Al2TaTi3 [No. 164] by r2SCAN meta-GGA → principal component of the electric field gradient at the tantalum site 7.10 ×10²¹ V/m², Ta quadrupolar asymmetry parameter ηQ 0.00, Ta quadrupolar coupling constant CQ (absolute value) 544 MHz, Ta NQR frequency ν_NQR (highest line) 117 MHz, principal component of the electric field gradient at the aluminum site 0.73 ×10²¹ V/m², Al quadrupolar asymmetry parameter ηQ 0.00
As3H2LiO9 [No. 14] by r2SCAN meta-GGA → H 1s electron count per atom (filled states) 0.3, DOS-weighted average of E − E_VBM over occupied H 1s states -6.23 eV, As 4s electron count per atom (filled states) 0.6, DOS-weighted average of E − E_VBM over occupied As 4s states -9.07 eV, As 4p electron count per atom (filled states) 1.2, DOS-weighted average of E − E_VBM over occupied As 4p states -4.96 eV